formula; symmetry; system; method; calculated energy gap [eV]; lab value
C8H12O4; P-1, #2; at 6 GPa; DD-r²SCANH; 6.7; -
84R-SiC; R3m; -; HSE06 hybrid DFT; 2.9; SiC (phase not stated): band gap 3.26 eV
Cl6KNaSr2; R3, #146; +2.25% uniaxial strain along [11-20], other dimensions held; HSE06 hybrid DFT; 6.6; -
Co2SbO6; P-31m; -; DFT-LDA; 0.0; -
AlLaMgY; P4mm, #99; -; HSE06 hybrid DFT; 0.0; -
Al2CIn; P63/mmc, #194; at 6 GPa; PBEsol+D3(BJ); 0.0; -
Hf3S4Te4V; P3m1, #156; +1.2% shear strain between [11-20] and [0001]; HSE06 hybrid DFT; 0.0; -
Sn2S3Se; -; sheet; DFT (PBEsol); 1.0; -